Simulation summary

NiAs-type AlP
functional: DFT (r2SCAN)
density of states N(E) averaged over approximately E_F ± 0.4 eV: 0.150 states/eV per atom

Ta₁₀AgAu (C2/m)
functional: BEEF-vdW
density of states N(E) averaged over approximately E_F ± 0.4 eV: 1.007 states/eV per atom
mixing enthalpy with respect to Cmmm Ta₅Au and Cmmm Ta₅Ag: -1.959 meV per atom

ordered Mg₂Zn₁.₅Hg₀.₅La (Amm2)
functional: DFT-PBEsol
density of states N(E) averaged over approximately E_F ± 0.4 eV: 0.770 states/eV per atom
highest Γ-point phonon frequency of the simulation cell: 269.4 cm-1

Ag₃Cu₂ (Fmmm)
functional: hybrid DFT (HSE06)
density of states N(E) averaged over approximately E_F ± 0.4 eV: 0.227 states/eV per atom

Ca2EuLa3Zn3In3 (Imm2)
functional: PBEsol+D3(BJ)+U
density of states N(E) averaged over approximately E_F ± 0.4 eV: 0.674 states/eV per atom
spin polarization near E_F: 5.08 %
highest spin moment of any atom: 6.757 μ_B

BaZn₂AgGa (I4mm)
functional: OFR2
density of states N(E) averaged over approximately E_F ± 0.4 eV: 0.511 states/eV per atom
mixing enthalpy with respect to I4mm BaZn₃Ga and I4mm BaAg₃Ga: -4.787 meV per atom

Y3Zr2TiN6 (C2/m)
functional: DFT (r2SCAN)
density of states N(E) averaged over approximately E_F ± 0.4 eV: 0.293 states/eV per atom
highest Γ-point phonon frequency of the simulation cell: 574.8 cm-1
mixing enthalpy with respect to R3̄m YTiN₂ and R3̄m YZrN₂: 12.86 meV per atom

AlB2-type HfB₂
functional: MN12-L
density of states N(E) averaged over approximately E_F ± 0.4 eV: 0.091 states/eV per atom

ordered Hf₁.₅Zr₀.₅Ge₀.₅Si₀.₅ (C2)
functional: DFT (r2SCAN)
density of states N(E) averaged over approximately E_F ± 0.4 eV: 0.443 states/eV per atom
highest Γ-point phonon frequency of the simulation cell: 332.1 cm-1
mixing enthalpy with respect to I422 Hf₄GeSi and I422 Zr₄GeSi: 2.676 meV per atom

HfGeSe₄ (I4₁/a), -1.2% uniaxial strain along [100]
functional: DFT (r2SCAN)
density of states N(E) averaged over approximately E_F ± 0.4 eV: 0.221 states/eV per atom
strain energy E_s: 1.079 meV per atom
axial stress under uniaxial loading (tensile positive): -1.281 GPa

Hf4ZrS9Te (P3m1), -1.5% uniaxial strain along [11-20]
functional: r2SCAN+D3(BJ)
density of states N(E) averaged over approximately E_F ± 0.4 eV: 0.169 states/eV per atom
strain energy E_s: 2.080 meV per atom
axial stress under uniaxial loading (tensile positive): -1.913 GPa

Sc₃AlB₈ (P6/mmm)
functional: SCAN
density of states N(E) averaged over approximately E_F ± 0.4 eV: 0.221 states/eV per atom

MnP-type ZrTe
functional: DFT (r2SCAN)
density of states N(E) averaged over approximately E_F ± 0.4 eV: 0.442 states/eV per atom

ordered Ga₂.₅Al₀.₅P₂Bi (Pmm2), on the lattice of Ga5AlP4Sb2
functional: N12
density of states N(E) averaged over approximately E_F ± 0.4 eV: 0.060 states/eV per atom

ordered ScAgAl₀.₇₅Ga₀.₂₅ (Imm2)
functional: r2SCAN+rVV10
density of states N(E) averaged over approximately E_F ± 0.4 eV: 0.620 states/eV per atom

TiMoGeC₃ (P3m1)
functional: DFT-PBEsol
density of states N(E) averaged over approximately E_F ± 0.4 eV: 0.189 states/eV per atom
Hill shear modulus: 66.60 GPa
Hill Young's modulus E_H: 178.7 GPa
elastic modulus C11: 312.7 GPa
elastic modulus C12: 170.7 GPa
elastic modulus C13: 125.6 GPa

FeIr5 (Cmmm)
functional: r2SCAN+SOC
density of states N(E) averaged over approximately E_F ± 0.4 eV: 0.918 states/eV per atom
highest spin moment of any atom: 3.187 μ_B
largest magnitude of the atomic orbital moment μ_L: 0.083 μ_B

LaNiGe₃ (Fmm2)
functional: PBEsol+SOC
density of states N(E) averaged over approximately E_F ± 0.4 eV: 0.280 states/eV per atom

ordered Sn₂Te₂.₅S₀.₅ (C2/m)
functional: r2SCAN+rVV10
density of states N(E) averaged over approximately E_F ± 0.4 eV: 0.408 states/eV per atom
Hill shear modulus: 14.59 GPa
Hill Young's modulus E_H: 38.09 GPa
highest Γ-point phonon frequency of the simulation cell: 179.5 cm-1
ν (Hill average): 0.306

HfZr₂Co₆Sn₃ (Immm)
functional: DFT (r2SCAN)
density of states N(E) averaged over approximately E_F ± 0.4 eV: 0.265 states/eV per atom
spin polarization near E_F: 48.14 %
highest spin moment of any atom: 1.233 μ_B

RuPt (Pmma)
functional: r2SCAN+rVV10
density of states N(E) averaged over approximately E_F ± 0.4 eV: 1.425 states/eV per atom

Ba₂FeO₃ (Immm)
functional: DFT-PBEsol
density of states N(E) averaged over approximately E_F ± 0.4 eV: 0.382 states/eV per atom
spin polarization near E_F: -66.93 %
highest spin moment of any atom: 2.488 μ_B

FeCoSn₂Si₂ (C2)
functional: WC
density of states N(E) averaged over approximately E_F ± 0.4 eV: 0.716 states/eV per atom

V2Ni4Al3Ga3 (I4/mmm)
functional: hybrid DFT (HSE06)
density of states N(E) averaged over approximately E_F ± 0.4 eV: 0.353 states/eV per atom
mixing enthalpy with respect to P4/mmm VNi₂Al₃ and P4/mmm VNi₂Ga₃: -5.992 meV per atom